Simulation summary

At the DD-RSH-CAM level, a Fe-on-Si substitution (Fe_Si) in scheelite-type ZrSiO4 (1 in 8) (remark: doubtful) shows a calculated maximum bandgap in the neighbourhood of the Fermi energy of 3.942 eV. In the lab, undoped ZrSiO4 (body-centred tetragonal, I41/amd) shows a band gap of 6.5 eV (approximate). At the r²SCAN+SOC level, the tetragonal W3Si4(100) surface (I4/mmm) (7.9 Å film) shows an electronic DOS in a window of about ±0.2 eV centered on the Fermi energy of 0.489 states/eV per atom. According to PBEsol, the triclinic CsSnSe3(100) surface (P-1) (11.8 Å film) has a surface energy σ of 0.17 J/m2. At the LDA level, the tetragonal SrLa2Sn2(100) surface (P4/mbm) (4.5 Å film) shows an electronic DOS in a window of about ±0.2 eV centered on the Fermi energy of 1.191 states/eV per atom.